Computed values

compound  symmetry  system  method  remark  result
initially bare Ru(0001), then modified (added Cl: 1.3 per nm²)  -  recoil ejection of RuCl from the surface, kick along the outward normal to the group fragment of 1 Ru and 1 Cl as a whole with ligands that it shared with its neighbours, which has 9 Ru-Ru and 2 Cl-Ru bonds to the surface and whose Ru lies 1.95 Å below the highest atom, 0.76 nm² cell at 0 K, one trajectory after a recoil of 8.844 eV  r²SCAN molecular dynamics  -  force pulling the fragment of 1 Ru and 1 Cl back (at 169.09 fs) 1.11 eV/Å; force pulling the fragment of 1 Ru and 1 Cl back (at 245 fs) 0.61 eV/Å
amorphous In-Ga-Zn oxide (In:Ga:Zn = 3:2:1)  -  In atom (with a share of the trapped electrons; neighbours O at 2.15, 2.31, 2.32, 2.51, 2.55 and 2.65 Å; nearest metal In at 2.95 Å; 2.65 Å from the defect) at interstitial H (charge -1; as a hydroxyl; nearest metals Ga at 2.4 Å, Ga at 2.5 Å, Zn at 2.5 Å, In at 2.7 Å and In at 2.7 Å)  LAK on r²SCAN geometries  such values missed their lab check, which had only other elements; a learned potential made the glass; it may ionize in a larger cell; metals trap two of the electrons, and in HSE06 such forms are almost never as stable as charge +1  QCC C_Q for In-115 244 MHz; EFG tensor asymmetry 0.73
amorphous InGaZnO_x (In/Ga/Zn molar ratio 3/1/1)  -  O atom (bonded to 1 In and 3 Zn; 2.17 Å from the defect) at interstitial H (charge -1; as a hydroxyl; nearest metals Zn at 2.4 Å, Zn at 2.7 Å, In at 2.7 Å, In at 2.9 Å and In at 2.9 Å)  LAK on r²SCAN geometries  such values missed their lab check; a learned potential made the glass; metals trap two of the electrons, and in HSE06 such forms are almost never as stable as charge +1; includes a lasting rearrangement of the glass; the sign means little, as η is near 1  ¹⁷O quadrupolar coupling constant C_Q 1.15 MHz
B on Si's site with added H near the interface of HfO2 on Si(001)  -  3.1 Å into the Si from interface 1, the upper (001) face of Si against HfO2  HISS  one site in one model; the passivant doesn't stay bonded at the defect; its depth differs with its charge; not checked against measurements  energy of passivation with H2 molecules as the source or sink of atoms (E_F midway between the Si VBM and CBM, negative if exothermic) 0.01 eV
monoclinic HfO2  P21/c  Lu on Hf's site next to interstitial Li, charge +1, spin 1/2, about C1 symmetry  r²SCAN on HSE06 geometries  -  spin population summed over all Hf atoms -0.05 electrons; spin population summed over all Li atoms 0.00 electrons; spin population summed over all Lu atoms 0.01 electrons; spin population summed over all O atoms 1.04 electrons
bare α-quartz SiO2(0001), closed by siloxane bridges  -  etch step (*O)2SiF2 + H2O(g) → (*O)SiF2(OH) + *OH (H2O breaking the Si-O back bond; once the site has reacted with 2 HF), cell area 1.44 nm²  r²SCAN+rVV10  -  zero-point vibrational energy correction to the barrier from the adsorbed state -0.05 eV; zero-point energy correction to the transition-state energy, relative to the separated reactants 0.01 eV; zero-point energy correction to the pre-reaction adsorption energy 0.06 eV; zero-point vibrational energy correction to the reaction energy, separated reactants to product 0.08 eV
Si22C22O33H66 supercell representing low-k OSG (SiCOH) with one terminal methyl per Si  -  reaction Si-O + H2S → Si-SH + H-O of one molecule with one Si-O bond, single site chosen for low product energy, bond length: 1.65 Å, attacked Si coordination: 3 O + 1 C, leaving O coordination: 2 Si, bond angle at that O: 128°  PBE0-D3(BJ) on r²SCAN+rVV10 geometries  barely checked against measurements; the glass is a bond-switching model; probably about 0.2 eV too low, to judge by coupled cluster on molecules  ΔE‡ (relative to the separated gas molecule and glass) 1.68 eV; activation energy E_a from the lowest-energy pre-reaction state at the bond 1.92 eV
gas-phase dissociation Co(CO)(NO)(PMe3) → Co(CO)(PMe3) + NO  -  -  PBE0-D3(BJ)//ωB97X-D3(BJ)  not checked against measurements  bond dissociation energy D_0 2.02 eV
Os/α-Al2O3(0001) (single adatom, clean surface)  -  -  transition-state theory on PBEsol with r²SCAN+rVV10's prefactor  the same calculation in r2SCAN+rVV10 missed its lab check on barriers  site-to-site jump frequency per path along the easiest direction at 25 °C 7300 s⁻¹; site-to-site jump frequency per path along the easiest direction at 100 °C 390000 s⁻¹; site-to-site jump frequency per path along the easiest direction at 250 °C 3.6e+07 s⁻¹; site-to-site jump frequency per path along the easiest direction at 400 °C 4.5e+08 s⁻¹
4H-SiC  P63mc  interstitial As, 4H polytype, charge +5, no free-carrier scattering, 1e20 defects/cm³  PBEsol (partly with r²SCAN force constants) + T-matrix and Boltzmann transport  the same calculation in r2SCAN missed its lab check on dopants that give free carriers; the defect's scattering is probably a little low; from a small supercell, whose images affect the defect strongly  lattice thermal conductivity perpendicular to the c axis at room temperature 161 W/m-K; lattice thermal conductivity along the c axis at room temperature 148 W/m-K
Ge  Fd-3m  ordered substitutional alloy with Ti occupying 1/16 of the Ge sites, charge-neutral Ge15Ti cell with F-43m symmetry  r2SCAN meta-GGA  good to about 1 Å³  misfit volume per Ti solute atom with respect to the pure host 7.1 Å3
amorphous In-Zn oxide (In:Zn = 1:1)  -  In atom (bonded to 6 O at 2.11 to 2.31 Å) (the higher in coupling of 2 such), defect-free, quenched sample 5  r2SCAN meta-GGA  such values missed their lab check, which had only other elements; a learned potential made the glass  QCC C_Q for In-115 199 MHz; EFG tensor asymmetry 0.62
ZrSSe (Se-Zr-S from the bottom) on HfSe2 bilayer in AbC AbC stacking  -  site order bottom to top, uppercase = anion, coherently strained layers  optB86b-vdW  not checked against measurements  E_VBM − E_vac (top side) -5.617 eV; CBM energy referenced to the top-surface vacuum level -5.311 eV
InGaZnO4 in the amorphous phase  -  Ga atom (bonded to 5 O; 3.29 Å from the defect) at an O vacancy with one H 2.1 Å away (charge -1; as H on metal; the missing O was bonded to 1 Ga and 2 Zn; the metals nearest to the vacant site are Zn at 1.4 Å, Ga at 1.6 Å, Zn at 2.8 Å, Zn at 3.4 Å and Zn at 3.6 Å)  LAK on r²SCAN geometries  such values missed their lab check; a learned potential made the glass; metals trap two of the electrons, and in HSE06 such forms are almost never as stable as charge +1  nuclear quadrupole coupling constant C_Q of ⁷¹Ga -16.7 MHz
pristine iridium (111) substrate  -  surface Ir atom (bonded to 9 Ir, and to Cl of the adsorbate; 0.1 Å above the adsorbate-free surface's top heavy atom; one of 2 alike) beside intact adsorbed WCl5, at a coverage of 0.98/nm²  r²SCAN on r²SCAN+rVV10 geometries  -  Bader effective charge of iridium in the ground state 0.10 e; Ir Bader charge (core-hole state, incl. hole charge) -0.07 e
GaAs  -  nearest-neighbor H_i–V_As pair, total magnetic moment 1 μB for q = -1 and 0 μB for q = -2  r2SCAN meta-GGA  one charge is never the lowest (negative U); the same atoms are lower as another defect; one vibration describes it poorly; from an extrapolated curve; such values missed their lab check  electron–phonon coupling strength (Huang–Rhys factor) in charge state -1, from the geometry of charge state -2 38